DFT-PBEsol gives a (110)-oriented Nb6O surface (space group C2/m) a surface energy per unit area of 2.51 J/m2. DFT-r2SCAN predicts that a (110)-oriented Zr15GeO32 surface (space group P1) has a surface energy per unit area of 1.31 J/m2. DFT-r2SCAN predicts that the (102) surface of BaAu3Ga4 (space group P4/mmm) has a surface energy per unit area of 0.75 J/m2. DFT-r2SCAN gives the (120) surface of V4Mo3Tc (space group Pmmm) a surface energy per unit area of 2.93 J/m2. DFT-r2SCAN predicts that a (01-11)-oriented Sr4ZrIr2O9 surface (space group P321) (remark: may be polar) has a surface energy per unit area of 1.36 J/m2. r2SCAN+rVV10 gives a (101)-oriented Bi3AsTe3 surface (space group P2_1/m) a surface energy per unit area of 0.25 J/m2. r2SCAN+rVV10 predicts that a (210)-oriented HgBe4S5 surface (space group I-4) has a surface energy per unit area of 0.68 J/m2. DFT-r2SCAN predicts that a (110)-oriented Nb4O5 surface (space group I4/m) (remark: perhaps lowered by a distortion) has a surface energy per unit area of 0.82 J/m2. r2SCAN+U+rVV10 predicts that a (001)-oriented surface of TlFe(CO3)(TeO3) (space group P1) (remark: may be polar) has a surface energy per unit area of 0.28 J/m2. DFT-r2SCAN predicts that a (131)-oriented Sc6SiSe5 surface (space group C2/m) has a surface energy per unit area of 0.63 J/m2. DFT-r2SCAN predicts that a (311)-oriented ZrTiC surface (space group F-43m) has a surface energy per unit area of 2.28 J/m2. DFT-r2SCAN predicts that a (100)-oriented ZrTaRu2SbTe surface (space group P-4m2) (remark: may be polar) has a surface energy per unit area of 1.76 J/m2.